First-principles data

At the DFT-HSE06 level, an I dopant on a Se site (ISe) in arsenic selenide (As2Se3) in C2/m (on the 4i site with 3 As neighbours at a mean 2.58 Å) shows a distance from the I atom to its nearest neighbour, As (charge +1) of 2.84 Å, a displacement of the I atom from the lattice site (charge +1) of 0.32 Å, a distance from the I atom to its nearest neighbour, As (charge -1) of 2.87 Å and a displacement of the I atom from the lattice site (charge -1) of 0.36 Å.